formula & symmetry & method & remark & highest zone-center phonon [cm-1] \\
\hline
Hg4ZnSe2Te3 & Imm2 & PET-OMAD-S (machine-learned potential) & without LO-TO splitting & 183 \\
In3Ga3As4Bi2 & P3m1 & PET-MAD-S 1.6 (machine-learned potential) & without LO-TO splitting & 248 \\